When perovskite-phase PrScO₃ (fully relaxed, space group Pnma) is calculated with r2SCAN+rVV10 (remark: not checked against measurements), the mean bond length of Pr is 2.489 Å, the shortest bond of Pr is 2.361 Å, the effective coordination number of Pr is 6.6, the largest displacement of Pr from its ideal site is 0.32 Å, the mean bond length of Sc is 2.098 Å and the shortest bond of Sc is 2.089 Å.